Calculated properties

Crystal; Space group; System; Method; Remark; Result
Cu4TiS4(102) surface; I-42m, tetragonal; terminated by Cu4TiS4 over Cu4TiS4; r²SCAN; -; outward relaxation of surface Ti atoms relative to the slab center 0.07 Å
bismuth thiophosphate; Ibca, orthorhombic; sulfur vacancy (V_S), Wyck. 16f, x/a = 0.1, y/b = 0.11, z/c = 0.5; r2SCAN+rVV10 with HSE06 band edges; further charges may be stable; "ZPL (e⁻ capture at q = +1) 1.24 eV; Franck–Condon shift for electron capture at charge +1 1.03 eV; avg. phonon energy (e⁻ capture at q = +1) 31 meV; lower limit of the Huang-Rhys parameter for electron capture at q = +1 33.2; classical barrier for nonradiative electron capture in the +1 charge state 0.01 eV"
BaGeF6; R-3m; (11-20) surface, ending in 2 F over BaGeF2, from the bulk band edges; HSE06; -; electron affinity χ 2.2 eV
Rb2NaHoF6; I4/m, tetragonal; rubidium vacancy (V_Rb); r2SCAN with HSE06 band edges; further charges may be stable; "ZPL (e⁻ capture at q = 0) 6.39 eV; Franck–Condon shift for electron capture at charge 0 2.96 eV; avg. phonon energy (e⁻ capture at q = 0) 46 meV; lower limit of the Huang-Rhys parameter for electron capture at q = 0 64.9; classical barrier for nonradiative electron capture in the 0 charge state 1.00 eV; PL band maximum ħω_max for radiative capture of a CBM electron in charge state 0 3.43 eV"
ZnWO3F2; Cmcm; F vacancy, in the growth that favours it most; r2SCAN with HSE06 band edges; further charges may be stable; "formation energy at the VBM for charge state +1 -2.94 eV; formation energy at the VBM for charge state 0 1.49 eV; formation energy at the VBM for charge state -1 6.58 eV"
aluminum arsenide; -; arsenic-site carbon paired with an aluminum vacancy (C_As–V_Al); HSE06; C_As–v_Al can rearrange into a lower defect; spin magnetic moment in the -3 charge state 1 Bohr magnetons
Nb2O2(SO4)3; Pna21, orthorhombic; oxygen-site nitrogen (N_O), 4a site (0.21, 0.47, 0.04), most favorable growth conditions for the defect; r2SCAN with HSE06 band edges; further charges may be stable; formation energy (EF = Eg/2) 3.76 eV
zirconium(IV) nitride; Pnma, orthorhombic; nitrogen vacancy (V_N), 4c (0.01, 0.25, 0.77); r2SCAN with HSE06 band edges; further charges may be stable; photoluminescence linewidth at 300 K for recombination of a valence-band hole with the defect in charge state +2 0.41 eV
Ba2Ag2CoO2Se2(103) surface; I4/mmm, tetragonal; terminated by half a plane of OSe2 over BaAg; r²SCAN; -; surface formation energy 0.7 J/m^2
trigonal yttrium oxyfluoride; -; tungsten in an interstitial position (W_i); HSE06; further charges may be stable; "transition level ε(6+/5+) measured from the VBM 1.35 eV; transition level ε(6+/5+) measured down from the CBM 5.30 eV; transition level ε(5+/4+) measured from the VBM 1.50 eV; transition level ε(5+/4+) measured down from the CBM 5.14 eV; transition level ε(4+/3+) measured from the VBM 2.25 eV; transition level ε(4+/3+) measured down from the CBM 4.39 eV"
cadmium telluride; -; cadmium-site iron (Fe_Cd), growth conditions giving the lowest defect formation energy; r2SCAN+rVV10 with HSE06 band edges; -; "formation energy at the VBM for charge state +1 0.08 eV; formation energy at the VBM for charge state 0 0.49 eV; formation energy at the VBM for charge state -1 2.09 eV"
α-alumina; -; aluminum-site lanthanum paired with copper in an interstitial position (La_Al–Cu_i); HSE06; La_Al–Cu_i(+4) may not be converged; "transition level ε(4+/3+) measured from the VBM 0.01 eV; transition level ε(4+/3+) measured down from the CBM 8.10 eV"
Ba3SnTeS4; Cmcm; Al on Sn's site; r2SCAN+rVV10 with HSE06 band edges; further charges may be stable; "transition level ε(0/-) measured from the VBM 0.52 eV; transition level ε(0/-) measured down from the CBM 2.24 eV"
CaMn2O4(100) surface; Pbcm, orthorhombic; terminated by Ca over O and Mn2O3, from the bulk band edges; HSE06; -; E_vac − E_VBM 4.1 eV
wurtzite GaN; P63mc; Mn on Ga's site next to O on N's site; r²SCAN; -; "transition level ε(2+/+) measured from the VBM 0.19 eV; transition level ε(+/0) measured from the VBM 0.89 eV"
Bi10Mo3O24; C2, monoclinic; oxygen self-interstitial (O_i), growth conditions giving the lowest defect formation energy; r2SCAN with HSE06 band edges; further charges may be stable; "formation energy at the VBM for charge state 0 2.32 eV; formation energy at the VBM for charge state -2 4.45 eV"
Cu4SiP8; I41/a, tetragonal; phosphorus-site sulfur (S_P), 16f site at (0.09, 0.14, 0.37), most favorable growth conditions for the defect; r2SCAN with HSE06 band edges; -; formation energy (EF = Eg/2) 1.20 eV
MoSeS; P-6m2; -; r2SCAN+rVV10 with HSE06 band edges; only lower bounds; "p-type doping limit above the VBM -1.39 eV; depth of the n-type pinning level below EC -1.61 eV"
Ca0.375Y0.625VO3; Pnma, orthorhombic; chemically disordered alloy; HSE06; -; computed bandgap 1.4 eV
CdInF3; C2/m, monoclinic; -; HSE06; -; computed band gap of the monolayer 2.92 eV
NaYRuH6; F-43m, cubic; yttrium-on-ruthenium antisite defect (Y_Ru), growth conditions giving the lowest defect formation energy; r2SCAN with HSE06 band edges; further charges may be stable; formation energy (EF = Eg/2) 4.90 eV
hafnium pentatelluride; Cmcm, orthorhombic; dilute limit of Al doping; r2SCAN+rVV10; "it replaces Hf; with a chemical potential of -3.02 eV for the replaced atom"; heat of solution with respect to the pure elemental solute 0.13 eV
SrPt2ZnAl; I-4m2, tetragonal; neutral platinum vacancy (V_Pt), Pt-rich conditions; r²SCAN; -; "unrelaxed formation energy E_f 2.50 eV; change in net magnetic moment 0.0 Bohr magnetons"
NdOCl; P4/nmm; Fe on Nd's site; r2SCAN with HSE06 band edges; -; "N_unpaired (excluding 4f, q = +1) 4; N_unpaired (excluding 4f, q = -1) 4; N_unpaired (excluding 4f, q = -2) 3"
TiTeSe; P-3m1, trigonal; chemically disordered alloy; r2SCAN+rVV10; -; formation energy from the elements -1.1 eV per atom
SrRuF6(1-10) surface; P-1, triclinic; terminated by F over F and F; r²SCAN; -; local moment on the ruthenium atoms nearest the surface 1.16 Bohr magnetons
SrTi4O8(011) surface; P-1, triclinic; terminated by half a plane of O over half a plane of O and Ti; r2SCAN+U; -; surface formation energy 0.9 J/m^2
Bi2TeO6; P21/c, monoclinic; oxygen-site chlorine (Cl_O), on the 4e position, fractional coordinates 0.26, 0.78, 0.1; r2SCAN with HSE06 band edges; -; photoluminescence linewidth at 300 K for recombination of a valence-band hole with the defect in charge state -1 0.65 eV
Sc4In2O9; P-3c1, trigonal; indium-on-scandium antisite defect (In_Sc), Wyckoff position 4d (1/3, 2/3, 0.31), most favorable growth conditions for the defect; r2SCAN with HSE06 band edges; -; formation energy (EF = Eg/2) -0.02 eV
RuGa3(001) surface; P42/mnm, tetragonal; terminated by Ga over Ga; r²SCAN; -; work function Φ 3.9 eV
Si2N2O; Cmc21; Al on Si's site next to O on N's site; r²SCAN; the host may rearrange around Al_Si–O_N(-2); transition level ε(0/2-) measured from the VBM 4.80 eV
Sr2MnSb2; Pnma; (101) surface, ending in 2 Sr over 2 Mn, 2 Sr, Sb, 2 Sb, 2 Sr, 2 Sb, Sr2Sb2, SrSb2 and MnSb3; r2SCAN+rVV10; -; local moment on the manganese atoms nearest the surface 4.19 Bohr magnetons